The (110) face of coloradoite (mercury telluride) (11.5 Å thick film) was studied in DFT-r2SCAN, where its surface energy equals 0.16 J/m².